Ba4SbBiO (space group I4mm) / SevenNet-0 (machine-learned potential) / bulk modulus 31 GPa
MgAg2Se4 (space group I4_1/a) / PET-OMAD-S (machine-learned potential) / bulk modulus 51 GPa
BaPbS2 (space group Pm) / DFT-PBEsol / bulk modulus 38 GPa
B2Al2NAs3 (space group C2) / DFT-PBEsol / bulk modulus 123 GPa
Ba2Li3Ge (space group R-3m) / DFT-PBEsol / bulk modulus 15 GPa
KLiMgTe2 (space group I-4m2) / DFT-PBEsol / bulk modulus 20 GPa
RbCdSbBr5Cl (space group P1) / PET-OMat-S+D3(BJ) (machine-learned potential) / bulk modulus 9 GPa
CaZnOTe (space group P6_3mc) / DFT-PBEsol / bulk modulus 55 GPa
MgTa3B8 (space group P6/mmm) / hybrid DFT (HSE06) / bulk modulus 254 GPa
OsGaTl (space group I4mm) / PET-OMat-S (machine-learned potential) / bulk modulus 84 GPa
Cd3HgS2Se2 (space group R3m) / PET-OMat-S (machine-learned potential) / bulk modulus 48 GPa
Mg3Cd3Se2Te4 (space group P3m1) / MACE-MPA-0 (machine-learned potential) / bulk modulus 36 GPa
TaNi6Al (space group P4/mmm) / DFT-PBEsol / bulk modulus 223 GPa
CsMgAgSe2 (space group Cmme) / SevenNet-0 (machine-learned potential) / bulk modulus 15 GPa
LiAg3HfSe4 (space group P-43m) / LDA+U / bulk modulus 40 GPa
Cd2SnSiAs4 (space group I-4) / DFT-PBEsol / bulk modulus 60 GPa